First-principles data

Task: estimate the rSCAN result for rhombohedral Hg2SeTe (R3m) (3 GPa).
Answer: theoretical bandgap 0.0 eV

Q: What does GGA-PBEsol give for cubic Ga4N3P (P-43m) (at the lattice parameters of Al4N3P)?
A: The K0 is 186 GPa.